Within r2SCAN meta-GGA, LaScPd₅Si₂ (P4/mmm, No. 123) is found to have a Drude plasma energy ħΩ_p of 3.14 eV, a √⟨v_F²⟩ of 4.43 ×10⁵ m/s, a ρλ of 24.1 ×10⁻¹⁶ Ω m², a smallest principal plasma frequency of 3.13 eV, a Drude plasma energy (maximum over directions) of 3.17 eV and a product of bulk resistivity and mean free path (ρ_0λ) along the optimal axis of 23.0 ×10⁻¹⁶ Ω m². Ca2Ru2Al (Immm) was studied in r2SCAN meta-GGA, where its Drude plasma energy ħΩ_p equals 4.60 eV, its √⟨v_F²⟩ equals 6.34 ×10⁵ m/s, its ρλ equals 15.6 ×10⁻¹⁶ Ω m², its smallest principal plasma frequency equals 2.10 eV, its Drude plasma energy (maximum over directions) equals 6.23 eV and its product of bulk resistivity and mean free path (ρ_0λ) along the optimal axis equals 9.23 ×10⁻¹⁶ Ω m². Within r2SCAN meta-GGA, Ca₂Rh₅Ge₄ (Fmmm, No. 69) is found to have a Drude plasma energy ħΩ_p of 3.88 eV, a √⟨v_F²⟩ of 4.81 ×10⁵ m/s, a ρλ of 17.6 ×10⁻¹⁶ Ω m², a smallest principal plasma frequency of 2.00 eV, a Drude plasma energy (maximum over directions) of 5.77 eV and a product of bulk resistivity and mean free path (ρ_0λ) along the optimal axis of 8.77 ×10⁻¹⁶ Ω m². Within r2SCAN meta-GGA, Ca2PtCuAl4 (Amm2) is found to have a Drude plasma energy ħΩ_p of 4.58 eV, a √⟨v_F²⟩ of 6.40 ×10⁵ m/s, a ρλ of 16.1 ×10⁻¹⁶ Ω m², a smallest principal plasma frequency of 3.94 eV, a Drude plasma energy (maximum over directions) of 5.17 eV and a product of bulk resistivity and mean free path (ρ_0λ) along the optimal axis of 13.8 ×10⁻¹⁶ Ω m². Within r2SCAN meta-GGA, YPt₇Ge₂ (I4/mmm, No. 139) is found to have a Drude plasma energy ħΩ_p of 4.26 eV, a √⟨v_F²⟩ of 6.59 ×10⁵ m/s, a ρλ of 19.4 ×10⁻¹⁶ Ω m², a smallest principal plasma frequency of 3.75 eV, a Drude plasma energy (maximum over directions) of 4.49 eV and a product of bulk resistivity and mean free path (ρ_0λ) along the optimal axis of 17.5 ×10⁻¹⁶ Ω m². La₂Pd₄GaSb₃ (P4̄m2, No. 115) was studied in r2SCAN meta-GGA, where its Drude plasma energy ħΩ_p equals 4.22 eV, its √⟨v_F²⟩ equals 5.92 ×10⁵ m/s, its ρλ equals 17.3 ×10⁻¹⁶ Ω m², its smallest principal plasma frequency equals 3.37 eV, its Drude plasma energy (maximum over directions) equals 4.59 eV and its product of bulk resistivity and mean free path (ρ_0λ) along the optimal axis equals 14.6 ×10⁻¹⁶ Ω m². Within r2SCAN meta-GGA, PrCrB₄ (Pbam, No. 55) is found to have a Drude plasma energy ħΩ_p of 1.05 eV, a √⟨v_F²⟩ of 2.87 ×10⁵ m/s, a ρλ of 132 ×10⁻¹⁶ Ω m², a smallest principal plasma frequency of 0.87 eV, a Drude plasma energy (maximum over directions) of 1.26 eV and a product of bulk resistivity and mean free path (ρ_0λ) along the optimal axis of 96.0 ×10⁻¹⁶ Ω m². TaPd₆Cu (P4/mmm, No. 123) was studied in r2SCAN meta-GGA, where its Drude plasma energy ħΩ_p equals 4.16 eV, its √⟨v_F²⟩ equals 3.85 ×10⁵ m/s, its ρλ equals 12.6 ×10⁻¹⁶ Ω m², its smallest principal plasma frequency equals 4.07 eV, its Drude plasma energy (maximum over directions) equals 4.32 eV and its product of bulk resistivity and mean free path (ρ_0λ) along the optimal axis equals 10.8 ×10⁻¹⁶ Ω m². Pd2InTe3 (P-3m1) was studied in r²SCAN+rVV10, where its Drude plasma energy ħΩ_p equals 3.51 eV, its √⟨v_F²⟩ equals 5.29 ×10⁵ m/s, its ρλ equals 23.2 ×10⁻¹⁶ Ω m², its smallest principal plasma frequency equals 3.02 eV, its Drude plasma energy (maximum over directions) equals 3.73 eV and its product of bulk resistivity and mean free path (ρ_0λ) along the optimal axis equals 21.3 ×10⁻¹⁶ Ω m². Hf₃CoTe (P2₁/m, No. 11) was studied in r2SCAN meta-GGA, where its Drude plasma energy ħΩ_p equals 2.24 eV, its √⟨v_F²⟩ equals 2.19 ×10⁵ m/s, its ρλ equals 23.9 ×10⁻¹⁶ Ω m², its smallest principal plasma frequency equals 1.89 eV, its Drude plasma energy (maximum over directions) equals 2.44 eV and its product of bulk resistivity and mean free path (ρ_0λ) along the optimal axis equals 20.6 ×10⁻¹⁶ Ω m². Mg₅PdAu₂In₂ (P4/mbm, No. 127) was studied in r2SCAN meta-GGA, where its Drude plasma energy ħΩ_p equals 5.83 eV, its √⟨v_F²⟩ equals 9.45 ×10⁵ m/s, its ρλ equals 14.6 ×10⁻¹⁶ Ω m², its smallest principal plasma frequency equals 5.81 eV, its Drude plasma energy (maximum over directions) equals 5.84 eV and its product of bulk resistivity and mean free path (ρ_0λ) along the optimal axis equals 13.4 ×10⁻¹⁶ Ω m². CoPdPt (Cmcm, No. 63) was studied in r2SCAN meta-GGA, where its Drude plasma energy ħΩ_p equals 5.35 eV, its √⟨v_F²⟩ equals 4.79 ×10⁵ m/s, its ρλ equals 10.1 ×10⁻¹⁶ Ω m², its smallest principal plasma frequency equals 4.53 eV, its Drude plasma energy (maximum over directions) equals 6.63 eV and its product of bulk resistivity and mean free path (ρ_0λ) along the optimal axis equals 6.31 ×10⁻¹⁶ Ω m². Within r2SCAN meta-GGA, V₂AlSb₃ (P4̄m2, No. 115) is found to have a Drude plasma energy ħΩ_p of 1.24 eV, a √⟨v_F²⟩ of 2.38 ×10⁵ m/s, a ρλ of 81.1 ×10⁻¹⁶ Ω m², a smallest principal plasma frequency of 1.13 eV, a Drude plasma energy (maximum over directions) of 1.30 eV and a product of bulk resistivity and mean free path (ρ_0λ) along the optimal axis of 75.1 ×10⁻¹⁶ Ω m². Zr2O (P-31m) was studied in r2SCAN meta-GGA, where its Drude plasma energy ħΩ_p equals 2.54 eV, its √⟨v_F²⟩ equals 3.54 ×10⁵ m/s, its ρλ equals 28.3 ×10⁻¹⁶ Ω m², its smallest principal plasma frequency equals 1.93 eV, its Drude plasma energy (maximum over directions) equals 3.46 eV and its product of bulk resistivity and mean free path (ρ_0λ) along the optimal axis equals 16.6 ×10⁻¹⁶ Ω m². Within r2SCAN meta-GGA, NbFe₂Ni₈ (C2/m, No. 12) is found to have a Drude plasma energy ħΩ_p of 2.87 eV, a √⟨v_F²⟩ of 2.05 ×10⁵ m/s, a ρλ of 14.8 ×10⁻¹⁶ Ω m², a smallest principal plasma frequency of 2.33 eV, a Drude plasma energy (maximum over directions) of 3.39 eV and a product of bulk resistivity and mean free path (ρ_0λ) along the optimal axis of 10.3 ×10⁻¹⁶ Ω m². Within r2SCAN meta-GGA, CaRuPF (P4/nmm, No. 129) is found to have a Drude plasma energy ħΩ_p of 2.75 eV, a √⟨v_F²⟩ of 4.06 ×10⁵ m/s, a ρλ of 33.1 ×10⁻¹⁶ Ω m², a smallest principal plasma frequency of 0.19 eV, a Drude plasma energy (maximum over directions) of 3.37 eV and a product of bulk resistivity and mean free path (ρ_0λ) along the optimal axis of 22.2 ×10⁻¹⁶ Ω m². Within r2SCAN meta-GGA, ZrNb₃Ga₂C₂ (P3m1, No. 156) is found to have a Drude plasma energy ħΩ_p of 3.51 eV, a √⟨v_F²⟩ of 4.38 ×10⁵ m/s, a ρλ of 18.8 ×10⁻¹⁶ Ω m², a smallest principal plasma frequency of 2.77 eV, a Drude plasma energy (maximum over directions) of 3.82 eV and a product of bulk resistivity and mean free path (ρ_0λ) along the optimal axis of 16.4 ×10⁻¹⁶ Ω m². BaPdSnSi₂ (I4mm, No. 107) was studied in r2SCAN meta-GGA, where its Drude plasma energy ħΩ_p equals 5.05 eV, its √⟨v_F²⟩ equals 8.13 ×10⁵ m/s, its ρλ equals 16.4 ×10⁻¹⁶ Ω m², its smallest principal plasma frequency equals 3.86 eV, its Drude plasma energy (maximum over directions) equals 5.55 eV and its product of bulk resistivity and mean free path (ρ_0λ) along the optimal axis equals 14.0 ×10⁻¹⁶ Ω m². Within r2SCAN meta-GGA, La4Ag3Sn (I4/mmm) is found to have a Drude plasma energy ħΩ_p of 2.64 eV, a √⟨v_F²⟩ of 2.92 ×10⁵ m/s, a ρλ of 22.8 ×10⁻¹⁶ Ω m², a smallest principal plasma frequency of 2.56 eV, a Drude plasma energy (maximum over directions) of 2.78 eV and a product of bulk resistivity and mean free path (ρ_0λ) along the optimal axis of 19.9 ×10⁻¹⁶ Ω m². TaNb₂Au (P4mm, No. 99) was studied in r2SCAN meta-GGA, where its Drude plasma energy ħΩ_p equals 4.96 eV, its √⟨v_F²⟩ equals 4.54 ×10⁵ m/s, its ρλ equals 9.57 ×10⁻¹⁶ Ω m², its smallest principal plasma frequency equals 4.83 eV, its Drude plasma energy (maximum over directions) equals 5.22 eV and its product of bulk resistivity and mean free path (ρ_0λ) along the optimal axis equals 9.07 ×10⁻¹⁶ Ω m². YPtGa₄ (Cmcm, No. 63) was studied in r2SCAN meta-GGA, where its Drude plasma energy ħΩ_p equals 4.83 eV, its √⟨v_F²⟩ equals 7.80 ×10⁵ m/s, its ρλ equals 17.4 ×10⁻¹⁶ Ω m², its smallest principal plasma frequency equals 3.70 eV, its Drude plasma energy (maximum over directions) equals 5.34 eV and its product of bulk resistivity and mean free path (ρ_0λ) along the optimal axis equals 14.8 ×10⁻¹⁶ Ω m². Within r2SCAN meta-GGA, ZrNiCu (Cmcm, No. 63) is found to have a Drude plasma energy ħΩ_p of 4.59 eV, a √⟨v_F²⟩ of 4.78 ×10⁵ m/s, a ρλ of 12.0 ×10⁻¹⁶ Ω m², a smallest principal plasma frequency of 3.86 eV, a Drude plasma energy (maximum over directions) of 5.14 eV and a product of bulk resistivity and mean free path (ρ_0λ) along the optimal axis of 10.2 ×10⁻¹⁶ Ω m². Ca2Sn3 (P4/mbm) was studied in r2SCAN meta-GGA, where its Drude plasma energy ħΩ_p equals 4.13 eV, its √⟨v_F²⟩ equals 6.88 ×10⁵ m/s, its ρλ equals 20.8 ×10⁻¹⁶ Ω m², its smallest principal plasma frequency equals 3.41 eV, its Drude plasma energy (maximum over directions) equals 4.44 eV and its product of bulk resistivity and mean free path (ρ_0λ) along the optimal axis equals 19.2 ×10⁻¹⁶ Ω m². Within r2SCAN meta-GGA, Y₂Sc (C2/m, No. 12) is found to have a Drude plasma energy ħΩ_p of 1.92 eV, a √⟨v_F²⟩ of 2.34 ×10⁵ m/s, a ρλ of 32.3 ×10⁻¹⁶ Ω m², a smallest principal plasma frequency of 1.24 eV, a Drude plasma energy (maximum over directions) of 2.53 eV and a product of bulk resistivity and mean free path (ρ_0λ) along the optimal axis of 18.6 ×10⁻¹⁶ Ω m².